DFT results

Formula  Space group  System  Method  Remark  Result
copper gallium sulfide (CuGaS2)  #156  +2% biaxial strain in the (10-10) plane  optB86b-vdW  doubtful: the average over energy may be far from the value at the Fermi level itself, and can even change the other way  density of states within about 0.2 eV of the Fermi level 0.156 states/eV per atom
intermetallic Fe5Co3PtNi  #38  +2% biaxial strain in the (001) plane  DFT (PBEsol)  -  density of states within about 0.2 eV of the Fermi level 1.067 states/eV per atom; spin polarisation near the Fermi level -41.96 %; largest spin moment on one atom 2.709 μB; energy relative to the unstrained cell 2.966 meV/atom; mean in-plane stress, positive in tension 1.542 GPa
NiLaBN  #129  +0.8% biaxial strain in the (110) plane  DFT (PBE)  -  density of states within about 0.2 eV of the Fermi level 0.439 states/eV per atom
Si2C3  Imma  at 9 GPa  DFT (PBEsol)  doubtful: the k-mesh, or the interpolation on it, may be too coarse  density of states within about 0.2 eV of the Fermi level 0.242 states/eV per atom